| formula | space group | theory | remark | highest Γ-point phonon frequency [1/cm] |
|---|---|---|---|---|
| orthorhombic RuIr$_2$NbO$_8$ | Imm2, #44 | SevenNet-l3i5 (machine-learned potential) | without LO-TO splitting | 721 |